Calculated properties

formula  space group  system  theory  remark  result
conversion of the ring species cyclo[CH(O)CH2CH2CHCHCH2CH2CH]* to cyclo[CCH(O)CH2CH2CHCHCH2CH2]* with release of H* onto Ir(100)  -  -  optB88-vdW//rev-vdW-DF2  not checked against measurements  ΔE_rxn (species adsorbed separately) -0.91 eV
gaseous TiCl4(thf)  -  name: tetrachloro(tetrahydrofuran)titanium  binary-encounter-Bethe (BEB) theory on Hartree-Fock orbitals with an ωB97M-V threshold  not checked against measurements  100 eV total electron ionisation (EI) cross-section 25.1 Å²; 200 eV total electron ionisation (EI) cross-section 20.1 Å²; 500 eV total electron ionisation (EI) cross-section 11.8 Å²; 1000 eV total electron ionisation (EI) cross-section 7.17 Å²
bare germanium (001) surface with a 2×1 reconstruction  -  band of the antisymmetric Si-Cl stretch of Cl bonded to Si (mixed with the bend of GeH bonded to three Ge; 2 modes per cell) at the reacting site after the step SiH2Cl2(g) → SiHCl2* + H* (at the two atoms of one dimer (bare Ge and bare Ge)), 2.6 nm² cell  DFT (PBEsol)  not checked against measurements; the product may have lower forms  IR band intensity per simulation cell (electric field along the surface normal) 0.0 km/mol
pristine silver (111) substrate  -  surface Ag atom (bonded to 9 Ag, and to Mo of the adsorbate; 0.2 Å below the adsorbate-free surface's top heavy atom) beside the adsorbed product of the step MoCl5 → MoCl4* + Cl*, coverage 0.87 per nm²  PBEsol ΔSCF on r2SCAN+rVV10 geometries  its lab check passed, but had no case like this; may be in another magnetic state; the product may have lower forms  Ag 3d5/2 binding energy (referenced to the Fermi level, calibrated to one measured line) 367.57 eV; binding energy offset of the silver 3d5/2 photoemission peak from the substrate's own peak -0.74 eV
amorphous In-Ga oxide (In:Ga = 1:1)  -  O atom (bonded to 2 In and 2 Ga; 3.45 Å from the defect) at interstitial H (charge -1; as a hydroxyl; nearest metals In at 2.5 Å, In at 2.5 Å, In at 2.6 Å, In at 2.8 Å and Ga at 3.0 Å)  DFT (r2SCAN)  not checked against measurements; a learned potential made the glass; metals trap two of the electrons, and in HSE06 such forms are almost never as stable as charge +1; includes a lasting rearrangement of the glass; without the cell's charged background, about 0.2 eV higher per unit of positive charge; with the core hole its sign may differ  O 1s BE shift (initial state only) vs. mean O BE of the defect-free film 0.13 eV; O 1s binding energy shift in the initial-state approximation, relative to the same atom without the defect 0.03 eV
polar orthorhombic ZrO2 (S.G. 29, Pca21), 1.56% O site vacancies, uncompensated  -  (001) film at 0% biaxial strain, Zr32O63 cell, uniform polarization reversal with the polar and spacer layers swapping roles  DFT (LDA)  the same calculation in r2SCAN+rVV10 missed its lab check; real films switch at far lower fields  intrinsic coercive field from the maximum slope of the switching path, forward 11.1 MV/cm; intrinsic coercive field for backward switching, from the steepest slope of the energy path 9.5 MV/cm
isolated Sn adatom on H-terminated 4H-SiC(0001) (one H per topmost Si)  -  -  transition-state theory on rev-vdW-DF2 with r2SCAN+rVV10's prefactor  the same calculation in r2SCAN+rVV10 missed its lab check on barriers  adatom hop rate per path along the easy diffusion direction at 25 °C 5.5e+09 s⁻¹; adatom hop rate per path along the easy diffusion direction at 100 °C 1.4e+10 s⁻¹
an O vacancy near the interface of Si2N2O on Si(001)  -  0.3 Å into the amorphous Si2N2O from interface 1, at a site bonded to 2 Si  hybrid DFT (HSE06)  one site in one model; the carrier is trapped on other atoms nearby  net spin magnetic moment in charge state +1 1 μ_B; d_min(Si–Si) across the vacancy, q = +1 2.86 angstrom; highest Hirshfeld atomic spin density, on Si, q = +1 0.22 μ_B
MgO  Fm-3m, No. 225  N_{O}-H_{i} complex, charge -1, spin 1/2, about Cs symmetry  DD-PBE0 on HSE06 geometries  this charge is never the stable one  total spin-up minus spin-down population of the H atoms 0.52 electrons; total spin-up minus spin-down population of the Mg atoms 0.02 electrons; total spin-up minus spin-down population of the N atoms 0.00 electrons; total spin-up minus spin-down population of the O atoms 0.46 electrons
wurtzite AlN  -  Ru_{Al}, charge -1, spin 1, about C3v symmetry, nucleus: N with 3 Al at 1.86 Å and 1 Ru at 2.13 Å, 2.13 Å from the atom with the most spin  r2SCAN on HSE06 geometries  the ground state is unsure; in a test radical the isotropic part was over 25% off the all-electron value  a_iso(¹⁴N) -1.05 MHz; ¹⁴N dipolar HFCC A_dip (A∥ = A_iso + 2A_dip) -0.79 MHz
m-ZrO2(-111) surface without adsorbates  -  gain peak (mostly the symmetric C-H stretch of CH3 bonded to N) in the infrared difference spectrum (after less before, reacting groups only, field normal to the surface, 20 cm-1 line width) of the step SiMe3(NMe2) → SiMe3* + NMe2*, 1.3 nm² cell  r2SCAN+rVV10  not checked against measurements; the product may have lower forms  gain in integrated IR intensity per cell, taken as that of one line of matching height 14 km/mol
amorphous In-Ga-Zn oxide (In:Ga:Zn = 2:1:3)  -  Ga atom (neighbours O at 1.81, 1.83, 1.88 and 1.98 Å; nearest metal In at 2.99 Å; 2.44 Å from the defect) at interstitial H (charge +1; as a hydroxyl; nearest metals Ga at 2.4 Å, Zn at 2.6 Å, Zn at 2.7 Å, In at 2.7 Å and Ga at 3.0 Å)  r2SCAN ΔSCF  not checked against measurements; a learned potential made the glass; without the cell's charged background, about 0.2 eV higher per unit of positive charge  Ga 2p BE shift vs. mean Ga BE of the defect-free film 0.25 eV
single hydrogen atom on the (100) face of iron  -  -  RPBE  -  shortest distance to an Fe atom at the transition state of the lowest-barrier hop 1.74 angstrom; transition-state height above the clean surface's topmost atom, for the lowest-barrier hop 0.95 angstrom; Bader charge at the saddle point of the lowest-barrier hop -0.41 e; unsigned Hirshfeld spin moment of the adatom in the transition state for the easiest hop 0.01 μ_B
c-CH(SiI2)CHCHCHCH adsorbed on HfSi(210) with Si termination (cell axes b < c < a)  -  -  optB88-vdW//rev-vdW-DF2  the same calculation in rev-vdW-DF2 missed its lab check  formation energy relative to HI(g), SiH4(g), CH4(g) and H2(g) 1.43 eV
amorphous gallium zinc oxide with an atomic Ga:Zn ratio of 1:1  -  Ga atom (bonded to 4 O; 3.05 Å from the defect) at an O vacancy (charge 0; the missing O was bonded to 2 Ga and 1 Zn; nearest metals Ga at 1.7 Å, Zn at 1.9 Å, Ga at 2.9 Å, Ga at 3.0 Å and Ga at 3.6 Å)  DFT (r2SCAN)  such values missed their lab check; a learned potential made the glass; includes a lasting rearrangement of the glass  gallium-71 quadrupolar coupling C_Q -18.8 MHz; electric field gradient asymmetry parameter 0.61
the reaction Hf(NH2)Cp2Cl* → Hf(NH2)Cp2* + Cl* on Hf/N-terminated HfN(100)  -  -  RPBE//rev-vdW-DF2  -  transition-state energy relative to the adsorbed reactant 0.30 eV
polar orthorhombic Hf0.5Zr0.5O2(001) thin film (space group Pca2_1) with silicon-terminated CoSi2(001) top and bottom electrodes shorted together  -  8 cation planes thick, ordered alloy, fluorite-type CoSi2 strained to fit the film, abrupt single-domain model, polarization counted from cubic fluorite, with 1/2 O removed for each outermost cation at its top interface, at the top electrode  r2SCAN+rVV10  this method missed its lab check; the electrode is strained by up to 5.1%; includes any change in the interface's bonding  change in electron Schottky barrier height on polarization reversal (P away from minus toward the electrode) 0.47 eV; effective screening length λ_eff 0.039 angstrom
elementary step *Si3H8 → *SiH3SiH2SiH2 + *H on Si-terminated C54-TiSi2(111) in the presence of 10.3 preadsorbed CH3 per nm²  -  1.36 nm² cell  rev-vdW-DF2  the layer has a lower arrangement that the search missed; the surface itself rearranges; the layer rearranges into a lower form than its reference; may include a further rebuilding of the surface; the barrier may be too low, as DFT didn't follow the whole path  transition-state Si–H bond length for the bond being broken 2.40 angstrom; magnitude of the TS imaginary frequency with the slab atoms held fixed 538 cm^-1; net QTAIM charge on the adsorbate in the transition state -0.75 e; ZPE correction to the forward barrier -0.08 eV
diamond cubic Si  Fd-3m  interstitial C next to interstitial F, net spin 1 μB at charge 0 and 0 μB at charge -1  DD-r2SCAN  -  mass-weighted displacement ΔQ between charge states 0 and -1 0.81 amu^½ Å; largest shift in atomic position between the relaxed 0 and -1 charge states 0.05 angstrom
InGaZnO4  P2/m, No. 10  W_{Ga}, Ga and Zn ordered in rows, charge +2, spin 1/2, about Cs symmetry, nucleus: W with 5 O at 1.84 to 2.11 Å, part of the defect and with the most spin  r2SCAN on HSE06 geometries  sensitive to the k-mesh  integrated spin magnetization in the atom's Voronoi volume 0.693 electrons
a free-standing (011) film of 3 cation layers cut from non-polar orthorhombic (Pbcn) HfO2  -  indexed on a 4.9 × 5.7 × 5.2 Å cell, bare  r2SCAN+rVV10  not checked against measurements; it may have no barrier to the lower form; only metastable  vertical distance from cation layer 1 to cation layer 2, counted from the face where the vacuum level is higher 1.726 angstrom; vertical distance from cation layer 2 to cation layer 3, counted from the face where the vacuum level is higher 1.775 angstrom
amorphous indium zinc oxide with an atomic In:Zn ratio of 2:1  -  In atom (bonded to 6 O; 3.00 Å from the defect) at interstitial H (charge -1; as a hydroxyl; nearest metals Zn at 2.5 Å, Zn at 2.7 Å, In at 2.7 Å, In at 3.0 Å and In at 3.0 Å)  LAK on r2SCAN geometries  such values missed their lab check, which had only other elements; a learned potential made the glass; the structure isn't a minimum in HSE06; it may ionize in a larger cell; metals trap two of the electrons, and in HSE06 such forms are almost never as stable as charge +1; includes a lasting rearrangement of the glass  ¹¹⁵In C_Q 148 MHz
rutile (TiO2)  -  Co_{Ti}, charge 0, spin 1/2, about C1 symmetry  r2SCAN on HSE06 geometries  a lower, rearranged state exists  total spin-up minus spin-down population of the Co atoms 0.83 electrons; total spin-up minus spin-down population of the O atoms 0.20 electrons; total spin-up minus spin-down population of the Ti atoms -0.03 electrons
amorphous Ga-Zn oxide (Ga:Zn = 1:2)  -  Zn atom (bonded to 4 O; 2.56 Å from the defect) at an O vacancy (charge +2; the missing O was bonded to 1 Ga and 2 Zn; nearest metals Zn at 2.3 Å, Zn at 2.6 Å, Ga at 2.9 Å, Zn at 3.1 Å and Zn at 3.1 Å)  DFT (r2SCAN)  not checked against measurements; a learned potential made the glass; without the cell's charged background, about 0.2 eV higher per unit of positive charge; with the core hole its sign may differ  Zn 1s BE shift (initial state only) vs. mean Zn BE of the defect-free film 0.42 eV; Zn 1s binding energy shift in the initial-state approximation, relative to the same atom without the defect 0.35 eV
interstitial hydrogen in amorphous indium gallium zinc oxide (In:Ga:Zn = 5:1:6)  -  162-atom sample no. 3  HISS + transition-state theory with r2SCAN prefactors  a learned potential made the glass; the activation energy is too high, to judge by measurements  log10 of the diffusion prefactor in cm²/s (charge +1, 100 to 400 °C) -1.7
ScAl  Pm-3m, No. 221  isolated [111] nanowire with a diameter of 0.77 nm, made, 14 atoms per repeat, as Al7Sc7  PBEsol on rescaled r2SCAN geometries  not checked against measurements; partly reconstructed from the ideal cut  energy per atom relative to the bulk crystal at 0 K 0.989 eV/atom; excess energy normalized by the nominal surface area at 0 K 1.60 J/m2
reaction AlH(EtCp)* → Al(EtCp)* + H* on Al/Ru-terminated RuAl(110)  -  -  harmonic transition-state theory on r2SCAN+rVV10//rev-vdW-DF2  the same calculation in rev-vdW-DF2 missed its lab check on barriers; no saddle, as the path falls straight to the products; the slab's lower magnetic state isn't used  log10 k_b (s⁻¹ per site, unit coverages) at 300 °C 11.0
amorphous-phase Ga2O3  -  O atom (bonded to 3 Ga; 3.16 Å from the defect) at an O vacancy (charge +2; the missing O was bonded to 2 Ga; nearest metals Ga at 2.5 Å, Ga at 2.9 Å, Ga at 3.2 Å, Ga at 3.4 Å and Ga at 3.6 Å)  DFT (r2SCAN)  such values missed their lab check; a learned potential made the glass; includes a lasting rearrangement of the glass  ¹⁷O quadrupole coupling constant (C_Q) 6.97 MHz; electric field gradient asymmetry parameter 0.29
ordered Mg0.5Zn0.5Se  P-4m2, No. 115  Sr_{Mg}, an ordered alloy, with the pure elements as reservoirs  r2SCAN+rVV10 with HSE06 band edges  not converged with the cell's size; not checked against measurements  defect formation energy with E_F halfway between the VBM and CBM -0.29 eV; stable charge state q at midgap E_F 0.00 e
rutile SnO2  -  vanadium interstitial, in the lowest form on its migration path  hybrid DFT (HSE06)  not checked against measurements  relaxation volume in charge state +3 with the Fermi level at the valence band maximum 10.6 Å^3; charge-state +3 relaxation volume, Fermi level pinned to the conduction band edge 37.0 Å^3
ZrSSe/PtSe2 stack with the upper layer slid 5/6 of the long diagonal away from AbC CbA stacking, ZrSSe uppermost in Se-Zr-S order from the bottom  -  sites lettered from the bottom, anions in capitals, strained to a common lattice, AbC AcB is at 1/3  r2SCAN+rVV10  not checked against measurements  E − E(AbC AcB) 40.57 meV per unit cell; interlayer distance between facing atomic planes 3.469 angstrom; electrostatic potential difference (vacuum above minus vacuum below) -51.4 mV
adsorbed AlI3 → adsorbed AlI2 + adsorbed I on Al/Ni-terminated NiAl(110) bearing 1.2 iPr-amd ligands per nm²  -  1.64 nm² cell, iPr-amd: N,N'-diisopropylacetamidinate  harmonic transition-state theory on r2SCAN+rVV10//rev-vdW-DF2  the same calculation in rev-vdW-DF2 missed its lab check on clean surfaces' barriers; a bond is so stretched that an adsorbate may be little more than its pieces; an adsorbed state may be short-lived; it may split as it lands; no saddle was found on the path; may be too fast, as any rise to the separated fragments isn't counted  base-10 logarithm of the forward reaction rate constant in s⁻¹ at 200 °C 12.3; base-10 logarithm of the forward reaction rate constant in s⁻¹ at 300 °C 12.6; base-10 logarithm of the forward reaction rate constant in s⁻¹ at 400 °C 12.7